Calculated properties

According to r²SCAN+rVV10, the (100) surface of CdZnSe2 (Pmn21) (ending in CdZnSe2 over CdZnSe2) has a surface energy of 0.43 J/m².

At the r²SCAN level, the (01-11) surface of Cs3NaMo2O8 (P-3m1) (ending in half a plane of Cs over O) shows a surface energy of 0.30 J/m².

According to r²SCAN, Ba$_2$Ag$_2$NiO$_2$Se$_2$(105) surface (I4/mmm) (terminated by a half layer of O, with Ag beneath) has a surface energy of 0.48 J/m².

According to r²SCAN+U, Ca$_2$MnHfO$_6$(10-1) surface (P2$_1$/c) (O-terminated, with O and O beneath) has a surface energy of 1.49 J/m².

At the r²SCAN level, CuNb$_{13}$O$_{33}$(100) surface (C2/m) (terminated by a half layer of O, with Nb, O, a half layer of O, NbO, O, a half layer of O and NbO$_2$ beneath) shows a surface energy of 1.01 J/m².

According to r²SCAN, Ag(111) surface (Ag-terminated, with Ag beneath) has a surface energy of 0.91 J/m². As measured, Ag (Fm-3m) has a mean surface energy of 1.13 J/m² (solid-vapor).

At the r²SCAN+rVV10 level, the (31-2) surface of Sc4AsTe4 (C2/m) (ending in Sc over Sc2AsTe4) shows a surface energy of 0.58 J/m².

According to r²SCAN, the (010) surface of CaLaCuSe2S (Cmcm) (ending in Ca over 2 Se) has a surface energy of 0.49 J/m².

At the r²SCAN level, A15 Cr$_3$Ir(100) surface (terminated by a half layer of Cr, with Cr$_2$Ir beneath) shows a surface energy of 2.52 J/m².

At the r²SCAN level, Ga$_4$Al$_5$(110) surface (Cmmm) (GaAl$_2$-terminated, with Ga beneath) shows a surface energy of 0.68 J/m².

At the r²SCAN level, Nb$_7$Mo(110) surface (P4/mmm) (Nb$_7$Mo-terminated, with Nb$_7$Mo beneath) shows a surface energy of 2.32 J/m².

According to r²SCAN, the (111) surface of thenardite (Na$_2$SO$_4$) (Na-terminated, with O beneath) has a surface energy of 0.36 J/m².